r²SCAN gives an In atom (bonded to 6 O; 3.97 Å from the defect) at an O vacancy holding two H (charge +2; as one H on metal and a hydroxyl; the missing O was bonded to 1 In and 3 Zn; nearest metals Zn at 2.0 Å, Zn at 2.3 Å, Zn at 2.4 Å, In at 2.4 Å and Zn at 3.2 Å) in a-InZnO (In:Zn = 1:3) (remark: such values missed their lab check, which had only other elements; a learned potential made the glass) a C_Q (e²qQ/h) of ¹¹⁵In of -97 MHz and an asymmetry parameter η of the electric field gradient tensor of 0.40. r²SCAN predicts that an In atom (bonded to 6 O; 3.63 Å from the defect) at interstitial H (charge +1; as a hydroxyl; nearest metals In at 2.6 Å, In at 2.7 Å, Ga at 3.0 Å, Ga at 3.0 Å and Zn at 3.4 Å) in amorphous InGaZnO4 (remark: such values missed their lab check, which had only other elements; a learned potential made the glass) has a C_Q (e²qQ/h) of ¹¹⁵In of -119 MHz and an asymmetry parameter η of the electric field gradient tensor of 0.38.